| Formula | Space group | Case | Theory | Remark | Result |
|---|---|---|---|---|---|
| combined attack of HF and H3O⁺ on a Si(OH)2F-OSi(OH)3 cluster representing SiO2 with Si–O bond rupture in aqueous medium | - | 3 extra explicit H2O, [preassociated etchant] = 1 M, associative mechanism | LC-ωPBE-D3(BJ)/SMD//B3LYP-D4 | this method missed its lab check | Gibbs free energy barrier at 25 °C (largest rise from the reactants or any preceding minimum) 44.5 kJ mol⁻¹; base-10 logarithm of the per-bond Eyring rate in s⁻¹ at 25 °C and a pre-associated etchant concentration of 1 mol L⁻¹ 5.0 |
| unsupported 6-cation-layer Hf0.5Zr0.5O2 (001) slab cleaved from the monoclinic P21/c phase | - | Hf/Zr alternating plane by plane, after adsorption of 3 H2O per side per 27 Å² cell | HSE06 on r2SCAN+rVV10 geometries | not checked against measurements; some molecules are loosely bound and turn easily; sensitive to the arrangement of H; the k-mesh can miss a band edge | electron affinity from the bulk band edge for the surface with the higher vacuum level 1.25 eV; electron affinity from the bulk CBM at the surface with the lower vacuum level 1.01 eV |
| clean (100)-oriented TiN surface | - | N atom (in C3H8N; bonded to 2 C, and to Ti of the surface) of the adsorbed product of the step Hf(NEtMe)4 → Hf(NEtMe)3* + NEtMe*, surface coverage 0.86 nm⁻² | r2SCAN ΔSCF on r2SCAN+rVV10 geometries | not checked against measurements; the product may have lower forms; the hole is probably overscreened in this small cell | core-level N 1s binding-energy shift (relative to N bonded to 2 C and Hf in gaseous Hf(NEtMe)4, after adding the adsorbate-free surface's work function) -2.08 eV; final-state (screening) part of the N 1s shift (relative to N bonded to 2 C and Hf in gaseous Hf(NEtMe)4, after adding the adsorbate-free surface's work function) -1.98 eV |
| polar o-phase (Pca21) ZrO2 (011) film with 8 layers of metal ions and vacuum on both sides | - | polar axis: c, adsorbed HCl: 3 per face, cell area: 38 Å² | r2SCAN+rVV10 | not checked against measurements; it may have no barrier to the lower form; only metastable | average Bader charge per cation in cation layer 1 from the P+ surface 2.63 e; average Bader charge per cation in cation layer 2 from the P+ surface 2.69 e; average Bader charge per cation in cation layer 3 from the P+ surface 2.68 e; average Bader charge per cation in cation layer 4 from the P+ surface 2.68 e; average Bader charge per cation in cation layer 5 from the P+ surface 2.69 e; average Bader charge per cation in cation layer 6 from the P+ surface 2.69 e |
| oxygen vacancy in amorphous In–Ga–Zn–O (In:Ga:Zn = 5:1:6) | - | 162-atom supercell, sample 5 | HISS + transition-state theory with r2SCAN prefactors | a learned potential made the glass; not checked against measurements | log10 defect diffusivity (cm²/s), 100 °C, E_F at conduction band minimum, trapping at q = 0 -16.8; log10 defect diffusivity (cm²/s), 200 °C, E_F at conduction band minimum, trapping at q = 0 -13.4; log10 defect diffusivity (cm²/s), 300 °C, E_F at conduction band minimum, trapping at q = 0 -11.2; log10 defect diffusivity (cm²/s), 400 °C, E_F at conduction band minimum, trapping at q = 0 -9.7 |
| reaction Hf(N(CH3)2)(NH)* + H* → Hf(NH)* + HN(CH3)2* on Hf/N-terminated HfN(100) | - | - | harmonic transition-state theory on RPBE//rev-vdW-DF2 | the program warned about an electronic state; the saddle is only one stage's, and another may be higher; DFT didn't follow the whole path | log10(k_f/s⁻¹) at 200 °C, per site at unit coverages -8.1; log10(k_f/s⁻¹) at 300 °C, per site at unit coverages -4.2; log10(k_f/s⁻¹) at 400 °C, per site at unit coverages -1.5; log10 of the site-normalized backward rate constant in s⁻¹ at unit coverages, 300 °C 9.8 |
| a-SiO2 with an OH site density of 4.1 sites/nm² | - | Si2Cl6 adsorbed on a full inhibitor layer of (dimethylamino)trimethylsilane (bound by SiMe3(NMe2) + H* → SiC3H9* + C2H7N; 2.8 per nm²), in-plane cell area 1.45 nm² | optB88-vdW//r2SCAN+rVV10 | not checked against measurements; one patch of a glass that a learned potential made; the slab has a lower form | energy change on adsorption of the intact molecule (negative if bound) -0.73 eV |
| one Cu atom coadsorbed with 0.25 monolayer of N on Rh(111) | - | - | r2SCAN+rVV10 | not checked against measurements; the slab's magnetism may be an artefact; the added element's arrangement is assumed | ΔE_hop, easy direction 0.254 eV |
| the gas-phase dissociation Ru(EtCp)Me(CO)2⁻ → Ru(EtCp)(CO)2⁻ + CH3 | - | - | ωB97M-V//ωB97X-D3(BJ) | not checked against measurements | dissociation energy (T = 0 K) 0.70 eV |
| dissociative electron attachment to gas-phase COBr yielding O⁻ and CBr | - | - | CCSD(T)//ωB97X-D3(BJ) | not checked against measurements | thermodynamic threshold energy at 0 K 6.12 eV |
| the gas-phase reaction Ir(MeCp)(chd) + H2 → IrH(chd) + MeCpH | - | chd: 1,3-cyclohexadiene | ωB97M(2)//PBE0-D3(BJ) | not checked against measurements; the saddle lies below the separated products; oxidative addition wasn't searched | ΔH‡ (298 K), one step, relative to separated reactants 160.7 kJ mol⁻¹ |
| bixbyite In2O3 | Ia-3 | defect pair of an interstitial fluorine atom and substitutional fluorine on the oxygen site (F_i–F_O), charge 0, atom: In with 5 O at 2.14 to 2.25 Å and 2 F at 2.17 to 2.20 Å, 2.2 Å from the defect | r2SCAN | - | ground-state q_Bader(In) 2.00 e; Bader charge difference Δq of In (defective minus pristine crystal) 0.07 e |